formula, space group, system, method, remark, result
HfNbCoGe2, C2/m, ε_biax = -1% in the (001) plane, r²SCAN, -, unit-cell parameter a 9.379 Å; length of lattice vector b 3.890 Å; c lattice constant 9.495 Å; density ρ 10.23 g cm⁻³; mean distance to the closest neighbouring atom 2.425 Å; shortest Ge–neighbor distance in the first coordination shell 2.280 Å
SiClF3, Cmc21, at p = 4 GPa, rVV10, without LO-TO splitting, highest optical phonon frequency at Γ 935 cm^-1
LaCu2AsP, Fmm2, -, PBEsol, -, volume per atom 17.3 Å³ per atom
WPtCu, I4mm, -, PET-OMat-S (machine-learned potential), -, volume per atom 14.5 Å³ per atom